DFT results

AcNpO4(OH)2 in P-1
functional: r²SCAN shifted to the HSE06 gap
long-wavelength index of refraction: 1.95
ion-clamped dielectric constant: 3.79
index of refraction at 589 nm: 2.00
double refraction at long wavelengths: 0.254
birefringence at 589 nm: 0.276
V_d: 24

clinosafflorite (CoAs2)
functional: r²SCAN shifted to the HSE06 gap
long-wavelength index of refraction: 5.13
ion-clamped dielectric constant: 26.3
index of refraction at 589 nm: 5.06
double refraction at long wavelengths: 0.216
birefringence at 589 nm: 0.610
energy at which direct absorption first reaches 1 per micrometre: 0.81 eV

TlCoCl3 in P6_3/mmc
functional: r²SCAN+U shifted to the HSE06 gap
long-wavelength index of refraction: 1.93
ion-clamped dielectric constant: 3.72
index of refraction at 589 nm: 1.97
double refraction at long wavelengths: 0.004
birefringence at 589 nm: 0.004
V_d: 30

YAuSnS3 in Pnma
functional: r²SCAN shifted to the HSE06 gap
long-wavelength index of refraction: 3.03
ion-clamped dielectric constant: 9.21
index of refraction at 589 nm: 3.79
double refraction at long wavelengths: 0.107
birefringence at 589 nm: 0.672
energy at which direct absorption first reaches 1 per micrometre: 1.78 eV

TaMnRuSn in F-43m
functional: r²SCAN shifted to the HSE06 gap
long-wavelength index of refraction: 4.48
ion-clamped dielectric constant: 20.1
index of refraction at 589 nm: 5.52
energy at which direct absorption first reaches 1 per micrometre: 1.67 eV
calculated blueshift of the absorption onset from the bandgap: 0.91 eV
energy at which direct absorption first reaches 10 per micrometre: 2.20 eV

Rb2Y2HfSe6 in C2/m
functional: r²SCAN+rVV10 shifted to the HSE06 gap
long-wavelength index of refraction: 2.33
ion-clamped dielectric constant: 5.43
index of refraction at 589 nm: 2.52
double refraction at long wavelengths: 0.178
birefringence at 589 nm: 0.268
energy at which direct absorption first reaches 1 per micrometre: 3.23 eV

Sc2S2ICl in Pmm2
functional: r²SCAN+rVV10 shifted to the HSE06 gap
long-wavelength index of refraction: 2.33
ion-clamped dielectric constant: 5.43
index of refraction at 589 nm: 2.51
double refraction at long wavelengths: 0.142
birefringence at 589 nm: 0.218
energy at which direct absorption first reaches 1 per micrometre: 2.80 eV

C8H9Cl2NO4 in P-1
functional: r²SCAN+rVV10 shifted to the HSE06 gap
long-wavelength index of refraction: 1.84
ion-clamped dielectric constant: 3.40
index of refraction at 589 nm: 2.02
double refraction at long wavelengths: 0.518
birefringence at 589 nm: 0.664
energy at which direct absorption first reaches 1 per micrometre: 2.31 eV

CuMoO4-III
functional: r²SCAN shifted to the HSE06 gap
long-wavelength index of refraction: 2.41
ion-clamped dielectric constant: 5.79
index of refraction at 589 nm: 2.53
double refraction at long wavelengths: 0.355
birefringence at 589 nm: 0.440
V_d: 14

C11H11BrO2S in P-1
functional: r²SCAN+rVV10 shifted to the HSE06 gap
long-wavelength index of refraction: 1.77
ion-clamped dielectric constant: 3.13
index of refraction at 589 nm: 1.81
double refraction at long wavelengths: 0.365
birefringence at 589 nm: 0.414
V_d: 26

CrSe3 in P21/m
functional: r²SCAN+rVV10 shifted to the HSE06 gap
long-wavelength index of refraction: 3.40
ion-clamped dielectric constant: 11.5
index of refraction at 589 nm: 3.74
double refraction at long wavelengths: 0.467
birefringence at 589 nm: 0.663
energy at which direct absorption first reaches 1 per micrometre: 1.14 eV

LiHgPO4 in I-4
functional: r²SCAN shifted to the HSE06 gap
long-wavelength index of refraction: 1.73
ion-clamped dielectric constant: 2.98
index of refraction at 589 nm: 1.76
double refraction at long wavelengths: 0.027
birefringence at 589 nm: 0.028
V_d: 33